Calculated properties

Calculations on Au1 In2 Pd1 (P4/mmm, No. 123) with PBEsol (remark: doubtful) yield an electronic DOS in a window of about ±0.4 eV centered on the Fermi energy of 0.269 states/eV per atom.
Calculations on Mg3Pd4Sb (R-3m) with BEEF-vdW yield an electronic DOS in a window of about ±0.4 eV centered on the Fermi energy of 0.306 states/eV per atom.
With r²SCAN, we obtain for the (10-10) surface of UOs2 (P63/mmc) (14.0 Å film) an electronic DOS in a window of about ±0.2 eV centered on the Fermi energy of 1.692 states/eV per atom.
Calculations on Ge1 Si3 W2 (P2_1/m, No. 11) with r2SCAN+SOC yield a calculated band gap of 0.00 eV.
Calculations on N2 Se1 Th2 (P-3m1, No. 164) with HISS yield a calculated band gap of 2.82 eV.
Calculations on Sn substituting for Au in NbAu2 (P6/mmm) (1 in 18) with HSE06 (remark: doubtful) yield a substitution energy of 0.92 eV.
Calculations on Pt5 W1 Zn4 (P4/mmm, No. 123) with PBEsol yield a lowest optical phonon frequency at Γ (imaginary shown as negative) of 36.80 cm⁻¹.
With PBEsol+SOC, we obtain for a (10-10)-oriented Hg2 U1 surface (P6/mmm, No. 191) (8.8 Å thick film) (remark: doubtful: the reference from which the result counts may be unsound) a surface energy of 1.12 J/m2.
With HSE06+D3, we obtain for At2 C1 Lu2 (P-3m1, No. 164) a mean atomic volume of 27.2 Å^3/atom.
With HSE06, we obtain for a (11-20)-oriented As1 Ca1 H1 Zn1 surface (R-3m, No. 166) (6.1 Å thick film) an IP of 4.61 eV.
Calculations on a (11-20)-oriented Al2 As5 B2 In1 surface (R3m, No. 160) (7.6 Å thick film) with HSE06 yield a calculated smallest valence-to-conduction band gap at the same k-point of 1.627 eV.
With r²SCAN, we obtain for the (110) surface of PtGe2 (Fm-3m) (10.6 Å film) a nearest-neighbor distance averaged over all atoms of 2.552 Å, a film thickness measured between the outermost atomic centers of 8.641 Å and a minimum nearest-neighbour distance of 2.469 Å.
Calculations on platinum substituting for indium in thortveitite-type In2Ge2O7 (C2/m, No. 12) (site fraction 1/6) with rev-vdW-DF2 (remark: doubtful: it includes the strain energy of another functional's geometry) yield a substitution energy of 4.45 eV.
Calculations on rhenium substituting for bismuth in kawazulite (Bi2Te2Se) (site fraction 1/14) with r²SCAN yield a total magnetization of the cell of 2 Bohr magnetons and a largest single-site spin moment (m_max) of 1.466 Bohr magnetons.
Calculations on a two-dimensional crystal of Co3 Ni1 O8 (R-3m, No. 166) (2L) with r2SCAN+rVV10 yield an energy of cleavage of 0.41 J/m2.
With HSE06, we obtain for a (110)-oriented C1 Ge2 surface (I4_1/amd, No. 141) (11.0 Å thick film) a calculated band gap of 0.00 eV.
With r²SCAN, we obtain for zinc substituting for gallium in Mo2GaC MAX phase (P6_3/mmc, No. 194) (site fraction 1/8) a unit-cell edge length a of 3.045 Å, a unit-cell parameter c of 13.15 Å, an avg. dopant–NN distance (12 neighbors) of 2.909 Å and a change in cell volume per atom of -0.266 %.
With HSE12, we obtain for a (100) thin film of Al2 Ca1 Te4 (approximately 12 Å thick, indexed in the unit cell of the ordered structure) an IP of 6.20 eV.
With r2SCAN+SOC, we obtain for C5 Mo1 Si3 Ti1 (P3m1, No. 156) an electronic DOS in a window of about ±0.4 eV centered on the Fermi energy of 0.317 states/eV per atom.
Calculations on a neutral indium monovacancy (site 4 of 6) in In6 Ni3 Pd1 (P3m1, No. 156) (30-atom cell, chemical potentials of the pure elements) with PBEsol (remark: doubtful) yield a formation enthalpy of 1.48 eV.
Calculations on Al6 Co2 Ni2 Rh1 Ru1 (Pmm2, No. 25) with SCAN (remark: doubtful: it includes the strain energy of another functional's geometry) yield a ΔH_f of -0.87 eV atom⁻¹.
Calculations on a neutral tellurium monovacancy (site 3 of 5) in Ge4 Se1 Sn2 Te5 (P1, No. 1) (24-atom supercell) with PBEsol yield a calculated HOMO-LUMO energy gap ΔE_HL of 0.000 eV.
With r²SCAN, we obtain for O5 P1 Ta1 (P4/nmm, No. 129) a K_0 of 150 GPa.
Calculations on Al3 Co1 Ti2 (P6_3/mmc, No. 194) with PBEsol yield a ΔH_f of -0.44 eV atom⁻¹.